Simulation summary

- Zr5Mo (C2/m): r2SCAN a-axis lattice constant 11.10 Å, b-axis lattice constant 3.413 Å, lattice parameter c 7.365 Å, density 6.999 g/cm³, nearest-neighbor distance averaged over all atoms 2.884 Å, conventional-cell β 110.1 degrees
- CuV (P4/nmm), 16 GPa: HSE06 calculated Eg 0.00 eV